{"compound": "W4C3", "space_group": "R-3m", "method": "PBEsol", "mean density of states in a window of roughly ±0.4 eV centred on E_F [states/eV per atom]": 0.505}
{"compound": "Fe3SnGe", "space_group": "R-3m", "system": "(10-11)-oriented surface, 4.2 Å slab", "method": "r2SCAN", "mean density of states in a window of roughly ±0.2 eV centred on E_F [states/eV per atom]": 0.544, "spin polarisation near the Fermi level [%]": -28.86, "max. atomic spin moment m_s [μB]": 2.996}
{"compound": "Ti4SnSiN2", "space_group": "P-6m2", "method": "r2SCAN", "lattice constant a [Å]": 3.047, "c-axis lattice parameter [Å]": 13.22}
{"compound": "SrAuSbSe3", "space_group": "P21/m", "method": "r2SCAN", "mean density of states in a window of roughly ±0.4 eV centred on E_F [states/eV per atom]": 0.081}
{"compound": "TiMo3", "space_group": "Fm-3m", "system": "(110) surface, 11.0 Å film", "method": "LDA", "remark": "doubtful", "mean density of states in a window of roughly ±0.2 eV centred on E_F [states/eV per atom]": 0.891}
{"compound": "Ca2PtO4", "space_group": "Cmmm", "system": "N substituting for O (4-fold site), 1 in 16", "method": "HSE06", "calculated widest gap in the density of states around E_F [eV]": 2.204, "calculated energy gap between occupied and unoccupied states [eV]": 2.204, "total spin magnetic moment of the cell [μB]": 1, "max. atomic spin moment m_s [μB]": 0.618}
{"compound": "MgAg2GeO4", "space_group": "I-4", "system": "(100)-oriented surface, 12.5 Å slab", "method": "LDA", "remark": "doubtful: it includes the strain energy of another functional's geometry", "surface energy per unit area [J m-2]": 1.1}
{"compound": "RhCo4", "space_group": "I4/mmm", "method": "MACE-MPA-0 (machine-learned potential)", "remark": "without LO-TO splitting", "top zone-centre optical mode [cm^-1]": 226}
{"compound": "Ir8Rh2Co", "space_group": "C2/m", "system": "(100)-oriented surface, 13.2 Å slab", "method": "PBEsol", "surface energy per unit area [J m-2]": 3.2}
{"compound": "PbCd3Se4", "space_group": "Cm", "method": "HSE06", "E_form [eV atom⁻¹]": -0.6}
{"compound": "Rb2PdO2", "space_group": "Cmc21", "system": "(010)-oriented surface, 11.2 Å slab", "method": "r2SCAN+D3(BJ)", "electron affinity (EA) [eV]": 1.3}
{"compound": "Y8Ru", "space_group": "P-62m", "system": "neutral B_i, 27 atoms per supercell", "method": "r2SCAN", "mean density of states in a window of roughly ±0.4 eV centred on E_F [states/eV per atom]": 1.152}
{"compound": "alpha-cesium perrhenate", "system": "(001)-oriented surface, 14.7 Å slab", "method": "HSE06@PBE", "calculated E_g^dir [eV]": 5.873}
{"compound": "YB2C", "space_group": "Pbam", "system": "(100) surface, 10.0 Å film", "method": "HSE06", "calculated band gap E_g [eV]": 0.0}
{"compound": "LaNiCu2", "space_group": "R3m", "system": "(11-20)-oriented surface, 6.2 Å slab", "method": "HSE06", "calculated band gap E_g [eV]": 0.0}
{"compound": "TiNi3", "space_group": "I4/mmm", "system": "(100)-oriented surface, 7.1 Å slab", "method": "TM", "WF [eV]": 4.5}